Pt₅AgSe (P4/mmm, No. 123) by SevenNet-0 (machine-learned potential) -> shear modulus (Hill average) 31.94 GPa, Young's modulus (Hill average) 90.50 GPa, elastic constant C11 235.0 GPa, elastic constant C12 202.4 GPa, elastic constant C13 158.5 GPa, elastic constant C33 180.7 GPa
Hf₂CoAl₃ (P6₃/mmc, No. 194) by LDA (VWN) -> density of states within about 0.4 eV of the Fermi level 0.960 states/eV per atom, largest spin moment on one atom 0.000 μB